DFT results

crystal & symmetry & method & remark & mixing energy relative to BaBi$_2$O$_4$ and BaSb$_2$O$_4$ in the C2/m structure [meV per atom] \\
\hline
Ba$_2$Bi$_3$SbO$_8$ & Cm & HSE06+D3(BJ) & doubtful: it includes the strain energy of another functional's geometry & 1.245 \\